Simulation summary

1. monoclinic Cd2MnZnS4 (space group Cm): DFT (PBE) effective mass of electrons 0.12 m0
2. cubic RbZnF3, ε_biax = +1% in the (111) plane: PW91 effective mass of electrons 0.42 m0
3. clinocervantite (SbO2), uniaxially strained by +1.6% along [001]: GLLB-SC effective mass of electrons 0.85 m0
4. Cs2LiGaH4F2 (space group C2/m): DFT (PBEsol) effective mass of electrons 0.59 m0